Calculated properties

Formula	Space group	System	Theory	Remark	Result
gaseous [Mo(OiPr)4]2	-	-	ωB97M(2)//PBE0-D3(BJ)	a ground state's spin is unsure	energy of the broken-symmetry singlet relative to the quintet -25.6 kJ/mol
gaseous SiHMe2	-	name: hydridodimethylsilicon	ωB97M-V//ωB97X-D3(BJ)	-	Si 3p character of the vertically ionized orbital 71 %; Si 3s character of the vertically ionized orbital 10 %; H 1s character of the vertically ionized orbital 10 %; C 2p character of the vertically ionized orbital 6 %; root-mean-square radius of the orbital emptied on vertical ionisation 1.7 angstrom
amorphous SiO2 with 4.1 OH per nm²	-	reaction O-[C6H15Si]* + Hf(NMe2)4 → O-Hf(NMe2)3* + [C6H15Si]NMe2 (Hf(NMe2)4 = tetrakis(dimethylamido)hafnium) at a full inhibitor layer of butyl(dimethylamino)dimethylsilane (bound by SiMe2(nBu)(NMe2) + H* → SiC6H15* + C2H7N; 2.1 per nm²), less one molecule per cell,, 1.45 nm² cell	HSE06-D3(BJ)//r2SCAN+rVV10	not checked against measurements; one patch of a glass that a learned potential made; the slab has a lower form	reaction energy with the products still adsorbed, referenced to the separated reactants -0.57 eV; ΔE, separated reactants → separated products -0.11 eV
near-interface O vacancy with added NH, for a-SiO$_2$ on a-InGaZnO$_4$	-	3.3 Å deep in a-InGaZnO$_4$, measured from interface 1	HISS	one site in one model; the passivant doesn't stay bonded at the defect; includes a wider rearrangement of the stack; an unsure charge correction; the same calculation in HSE06 missed its lab check	ε(+4/+2) − E$_{VBM}$, a-InGaZnO$_4$ 1.91 eV; ε(+2/0) − E$_{VBM}$, a-InGaZnO$_4$ 2.32 eV
N adatom on amorphous Al$_2$O$_3$ with 7.2 OH/nm²	-	coverage 0.90 per nm², reacted: NH (with H from the surface, on O)	ωB97M-V//r2SCAN+rVV10	not checked against measurements; one small patch, and a learned potential made the glass; the surface is metastable, as it has a lower form; other products may be lower	adsorption energy of the reacted state relative to the gas-phase molecule (negative if exothermic) -2.06 eV
amorphous phase of In-Ga-Zn-O with 2:1:1 cation stoichiometry	-	O atom (of a hydroxyl; neighbours Ga at 2.06 Å (which has 5 O), In at 2.12 Å (5 O), Zn at 2.21 Å (4 O); H at 0.980 Å; 0.98 Å from the defect) at interstitial H (charge -1; as a hydroxyl; nearest metals In at 2.5 Å, Zn at 2.6 Å, Ga at 2.6 Å, In at 2.6 Å and In at 3.0 Å)	HSE06 on r2SCAN geometries	such values missed their lab check; a learned potential made the glass; it may ionize in a larger cell; metals trap two of the electrons, and in HSE06 such forms are almost never as stable as charge +1; includes a lasting rearrangement of the glass	¹⁷O quadrupolar coupling constant C_Q -5.02 MHz; EFG asymmetry parameter η 0.32
MoO$_2$(C$_2$H$_2$O$_4$)(C$_2$O$_4$)(OH)⁻ (aq)	-	octahedral, singlet, ligand bound by 3 carboxyl O, protonated at carboxyl O ×2; ligand, in any protonation state: oxalate	ωB97M-V/SMD//B3LYP-D4 with 12 explicit outer waters	-	combined IAO charge of all outer-sphere H2O molecules -0.06 e
reaction Ti(CH3)2(Cp)* → Ti(CH3)2* + (Cp)* on Si-terminated C54-TiSi2(111)	-	-	optB88-vdW//rev-vdW-DF2	this method puts whole depositions too far uphill; the surface itself rearranges	reaction energy with each species adsorbed separately 0.35 eV
SiC	F$\bar{4}$3m	substitutional Te on the Si site at the (111) intrinsic stacking fault, defect charge of 0	r2SCAN (VASP)	the charge may not stay on the guest	defect relaxation volume away from the fault, in the bulk-like region 7.9 Å³
the gas-phase dissociative electron attachment e⁻ + SnCl2I2 → SnCl2I + I⁻	-	-	r2SCAN-D4//ωB97X-D3(BJ)	not checked against measurements	minimum energy thermochemically required for the reaction at 0 K -0.74 eV
gas-phase reaction GeH3(iBu) → GeH3 + iBu	-	-	a collision-limit estimate on PBE0-D3(BJ)	not checked against measurements	maximum possible log10 k∞ at 200 °C, k∞ in s⁻¹ -14.6; maximum possible log10 k∞ at 300 °C, k∞ in s⁻¹ -8.7; maximum possible log10 k∞ at 400 °C, k∞ in s⁻¹ -4.6
t-HfO$_2$ (101) slab in vacuum (P42/nmc, 6 cation layers)	-	indexed on a 3.6 × 3.6 × 5.2 Å cell, bare, doped with 1 La for Hf and 1 interstitial H per 45 Å² cell, dopants in the middle layers	r2SCAN+rVV10	not checked against measurements; the doped film is only metastable	E$_{sol}$ (from H$_2$O and hexagonal La$_2$O$_3$, releasing m-HfO$_2$) 0.611 eV per La; size of the change in the vacuum-level discontinuity caused by doping 0.21 eV